Simulation summary

Calculations on the (010) surface of CuGeSiP3 in Cm (3.7 Å film) with DFT (r2SCAN) yield an ionization potential (IP) of 5.36 eV.
Calculations on Si substituting for N (site 1 of 3) in InGa3Al2N6 in C2 (1 in 18) with DSH yield a theoretical energy gap between occupied and unoccupied states of 1.593 eV, a M_tot per cell of 1 μB and a maximum local spin moment of 0.219 μB.